DFT results

Within ωB97M-V//ωB97X-D3(BJ), gaseous PFCl (name: chlorofluorophosphorus) is found to have a P 3p character of the vertically ionized orbital of 76 %, a Cl 3p character of the vertically ionized orbital of 14 %, a F 2p character of the vertically ionized orbital of 8 % and a root-mean-square radius of the orbital emptied on vertical ionisation of 1.6 Å.